Formula, Space group, Case, Method, Result
Hf₃O, R3̄c, -, DFT (r2SCAN), V/N 17 Å^3/atom
zinc rhodium oxide spinel, -, "temperature: 300, mass of: Rh, mass: 24.3", "Boltzmann equation in r2SCAN, with Rh's mass set to 24.3", "wave-like tunneling fraction of the lattice thermal conductivity at 300 K from the Boltzmann transport equation in r2SCAN with the mass of one element altered 1.00 %; Γ_4ph/Γ_total of heat-carrying phonons at 300 K (r2SCAN, BTE, mass of one element changed) 4.0 %; Λ50 at 300 K (phonon BTE, r2SCAN, mass of one element changed) 252.5 nm; BTE-calculated LTC along the a axis at 300 K using r2SCAN with one element assigned a different mass 34.34 W/m-K; r2SCAN lattice thermal conductivity κ_lat in the b direction at 300 K from the Boltzmann transport equation with one element's mass altered 34.34 W/m-K; lattice thermal conductivity along the c axis at 300 K (BTE, r2SCAN, one element's mass modified) 34.34 W/m-K"